Formula; Case; Theory; Kinetic energy of the NH2 along the normal (at 6.89 fs) [eV]; Kinetic energy of the NH2 along the normal (at 14.95 fs) [eV]; Kinetic energy of the NH2 along the normal (at 25.42 fs) [eV]; Kinetic energy of the NH2 along the normal (at 38.92 fs) [eV]; Kinetic energy of the NH2 along the normal (at 55.42 fs) [eV]; Kinetic energy of the NH2 along the normal (at 73.42 fs) [eV]
AlN(10-10) with every top-layer Al capped by one NH₂ group and every top-layer N capped by one H; recoil ejection of NH2 from the surface, T = 0 K, supercell area 0.93 nm², one trajectory following a 5.448 eV outward normal recoil of the whole NH₂ species, with its N atom 0.77 Å deeper than the topmost atom and 1 N–Al bond to the surface; r2SCAN molecular dynamics; 4.21; 2.62; 1.43; 0.87; 0.65; 0.51